Calculated properties

With CCSD(T)//ωB97X-D3(BJ), we obtain for the gas-phase dissociative electron attachment e⁻ + Se(SiMe3) → Se + SiMe3⁻ (remark: not checked against measurements) a thermodynamic threshold (T = 0 K) of 2.47 eV.

With PBEsol + Boltzmann transport, we obtain for epsilon-Ti2N (space group P42/mnm) (remark: the same calculation in r2SCAN missed its lab check) a ρ$_a$(295 K), phonon-limited of 31.0 μΩ·cm, a phonon-limited electrical resistivity along c at 295 K of 11.8 μΩ·cm and an orientationally averaged phonon-limited resistivity at 295 K of 20.1 μΩ·cm.

With a mean-field microkinetic model on r2SCAN+rVV10//rev-vdW-DF2 (worse than guessing on published processes), we obtain for thermal-mode ALD of CoAl, step 1 Co$_2$(CO)$_8$, step 2 AlI$_3$, step 3 H$_2$, on the CoAl(110) growth surface with both Al and Co in the terminating layer (doses: 10 Pa for 2 s then 100 Pa for 10 s then 100 Pa for 10 s, with 5 s purges) (remark: this model missed its lab check; growth from the precursor alone may be false; the model has no sink for the precursor's carbon, so any that stays limits growth; the slab's lower magnetic state isn't used; unlimited, CVD-like growth from an endless supply of gas, off the film's composition, with solid C favoured) a net Al GPC at 200 °C of 0.10 atoms/nm², a net Co GPC at 200 °C of 340 atoms/nm², a net Al GPC at 300 °C of 0.24 atoms/nm² and a net Co GPC at 300 °C of 28000 atoms/nm².

Calculations on the loss of PH$_3$ from InCl$_3$(PH$_3$) to give InCl$_3$ in the gas phase with CCSD(T)//ωB97X-D3(BJ) (remark: not checked against measurements) yield a bond dissociation energy (BDE) at 0 K of 0.69 eV.

Calculations on an O atom (bonded to 2 In and 2 Ga; 3.43 Å from the defect) at interstitial H (charge +1; as a hydroxyl; nearest metals In at 2.5 Å, Ga at 2.6 Å, Ga at 2.7 Å, Zn at 2.7 Å and In at 3.0 Å) in amorphous form of InGaZnO$_4$ with DFT-r2SCAN (remark: not checked against measurements; a learned potential made the glass; without the cell's charged background, about 0.2 eV higher per unit of positive charge; with the core hole its sign may differ) yield an initial-state contribution to the O 1s binding energy shift from the average over O atoms in the defect-free film of 0.66 eV and an O 1s binding energy shift in the initial-state approximation, relative to the same atom without the defect of 0.09 eV.

With RPBE//rev-vdW-DF2, we obtain for RhAl(110) (Al/Rh termination) with an N,N'-dimethylacetamidinate adlayer (1.77 nm² cell, Me-amd: N,N'-dimethylacetamidinate) (remark: not checked against measurements) a Ē_f per adsorbate (θ = 0.6 nm⁻², zero of energy: CH$_4$(g), NH$_3$(g), H$_2$(g)) of 5.12 eV, a Ē_f per adsorbate (θ = 1.1 nm⁻², zero of energy: CH$_4$(g), NH$_3$(g), H$_2$(g)) of 5.37 eV, a Ē_f per adsorbate (θ = 1.7 nm⁻², zero of energy: CH$_4$(g), NH$_3$(g), H$_2$(g)) of 5.39 eV, a Ē_f per adsorbate (θ = 2.3 nm⁻², zero of energy: CH$_4$(g), NH$_3$(g), H$_2$(g)) of 5.46 eV, a Ē_f per adsorbate (θ = 2.8 nm⁻², zero of energy: CH$_4$(g), NH$_3$(g), H$_2$(g)) of 5.49 eV and a Ē_f per adsorbate (θ = 3.4 nm⁻², zero of energy: CH$_4$(g), NH$_3$(g), H$_2$(g)) of 5.65 eV.

With harmonic transition-state theory on RPBE//rev-vdW-DF2, we obtain for the reaction Rh(C2H4)2(Cp)* → Rh(C2H4)(Cp)* + C2H4* on Rh(111) precovered with 1.3 (Cp) per nm² (1.57 nm² cell) (remark: may be too fast, as any rise to the separated fragments isn't counted; the reactant is unbound in this method, so this means little) a log10 of the rate constant of the forward reaction in s⁻¹ at 200 °C of 5.5, a log10 of the rate constant of the forward reaction in s⁻¹ at 300 °C of 7.2 and a log10 of the rate constant of the forward reaction in s⁻¹ at 400 °C of 8.4.

Calculations on H$_3$PO$_4$ attack on an In(OH)$_2$(H$_2$O)-NHIn(OH)$_2$(H$_2$O) cluster representing InN with In–N bond rupture in aqueous medium (3 further explicit waters, etchant at 1 mol/L, a path on which the metal first binds the new group) with ωB97M-V/C-PCM//B3LYP-D4 (remark: this method missed its lab check; includes the metal's uptake of water; the metal may hold too few waters; forms with a further bridge, which can be much lower, were left out) yield a ΔG$_{RC}$ relative to isolated reactants (T = 25 °C) of -72.8 kJ mol⁻¹, a ΔG‡(TS1) vs. separated reactants (In–O formation, 25 °C) of -42.9 kJ mol⁻¹, a Gibbs free energy at 25 °C of intermediate Int1 (after the metal binds a new ligand other than water, before bond cleavage) referenced to the infinitely separated reactants of -97.9 kJ mol⁻¹, a relative free energy of TS2 at 25 °C (In-O bond formation, separated reactants taken as zero) of -65.6 kJ mol⁻¹, a G(INT2) − G(separated reactants) at 25 °C (bond intact, new non-aqua ligand on the metal) of -93.3 kJ mol⁻¹ and a Gibbs energy ΔG at 25 °C of transition state 3 (indium–nitrogen bond cleavage accompanied by hydrogen transfer) referenced to infinitely separated reactants of -15.1 kJ mol⁻¹.

Calculations on the etch reaction SnF4(s) + 2 HCl(g) → SnF2Cl2(g) + 2 HF(g) of SnF$_4$ (bulk) (space group I4/mmm) with ωB97M-V//r2SCAN+rVV10 (remark: only r2SCAN+rVV10 has a lab check's verdict) yield an overall reaction energy, normalised to the number of atoms removed of 1.12 eV.

With PBE0-D3(BJ)//ωB97X-D3(BJ), we obtain for the gas-phase ion-pair formation e⁻ + IrCp(CO)(PF3) → IrCp(PF3)⁻ + CO⁺ + e⁻ (remark: not checked against measurements) a thermodynamic threshold (T = 0 K) of 15.45 eV.

With HSE06 on r2SCAN geometries, we obtain for an O atom (bonded to 2 In and 2 Ga; 2.47 Å from the defect) at an O vacancy holding two H (charge 0; as two H on metals; the missing O was bonded to 2 In and 1 Zn; nearest metals In at 2.0 Å, Zn at 2.3 Å, In at 2.4 Å, Ga at 2.8 Å and Ga at 3.4 Å) in amorphous multicomponent oxide with In, Ga and Zn cations in a mole ratio of 3:2:1 (remark: such values missed their lab check; a learned potential made the glass) a C_Q(¹⁷O) of -3.05 MHz.

With B2GP-PLYP-D3(BJ)//ωB97X-D3(BJ), we obtain for the gas-phase dissociative electron attachment e⁻ + Sn(OH)(acac) → Sn(acac)⁻ + OH (acac: acetylacetonato) (remark: not checked against measurements; a ground state's spin is unsure) a thermodynamic threshold (T = 0 K) of 3.69 eV.